{"compound": "tetragonal MnOsAl", "space_group": "P4/nmm, No. 129", "method": "HSE06", "frequency of the lowest Γ-point optical mode (negative values denote imaginary frequencies) [cm-1]": 126.7}
{"compound": "orthorhombic Ca₃Pd₂", "space_group": "Immm, No. 71", "method": "PBEsol", "frequency of the lowest Γ-point optical mode (negative values denote imaginary frequencies) [cm-1]": 61.99, "λep": 0.217, "electron mean free path (EMFP) at 300 K [nm]": 12.62}
{"compound": "orthorhombic ordered Sn₀.₇₅Si₀.₂₅O₂", "space_group": "Immm, No. 71", "method": "r²SCAN", "frequency of the lowest Γ-point optical mode (negative values denote imaginary frequencies) [cm-1]": 107.2, "mean κ_lat (T = 300 K) [W/m·K]": 18.11, "directionally averaged lattice thermal conductivity at 300 K without isotope scattering [W/m·K]": 18.64}
{"compound": "cubic LiTaOsSi", "space_group": "F-43m, No. 216", "method": "PBEsol", "frequency of the lowest Γ-point optical mode (negative values denote imaginary frequencies) [cm-1]": 191.0, "mean clamped-ion dielectric constant": 20.91, "directionally averaged long-wavelength refractive index": 4.573, "double refraction (ne − no)": 0.000}
{"compound": "In4SbBi3", "space_group": "P-43m", "method": "r²SCAN", "frequency of the lowest Γ-point optical mode (negative values denote imaginary frequencies) [cm-1]": 25.57}
{"compound": "hexagonal GaTe", "space_group": "P6₃/mmc, No. 194", "method": "rVV10", "frequency of the lowest Γ-point optical mode (negative values denote imaginary frequencies) [cm-1]": 21.32}
{"compound": "tetragonal Ba₂CuTeO₆", "space_group": "I4/mmm, No. 139", "method": "r²SCAN", "frequency of the lowest Γ-point optical mode (negative values denote imaginary frequencies) [cm-1]": 38.95}
{"compound": "orthorhombic Ti₂VMoN₂", "space_group": "Imm2, No. 44", "system": "under uniaxial strain of -1% in the [001] direction", "method": "PBEsol", "frequency of the lowest Γ-point optical mode (negative values denote imaginary frequencies) [cm-1]": 161.7}